First-principles data

1. amorphous InGaZnO4 of low density (4.75 g/cm³), Zn atom (bonded to 4 O; to 3 O without the defect; 2.45 Å from the defect) at interstitial H (charge -1; as a hydroxyl; nearest metals Zn at 2.4 Å, In at 2.7 Å, Ga at 3.0 Å, Zn at 3.4 Å and Zn at 4.0 Å): r2SCAN meta-GGA (remark: not checked against measurements; a learned potential made the glass; metals trap two of the electrons, and in HSE06 such forms are almost never as stable as charge +1; includes a lasting rearrangement of the glass; without the cell's charged background, about 0.2 eV higher per unit of positive charge; with the core hole its sign may differ) Zn 1s BE shift (initial state only) vs. mean Zn BE of the defect-free film 0.29 eV, initial-state ΔBE(Zn 1s) vs. the same atom without the defect -0.24 eV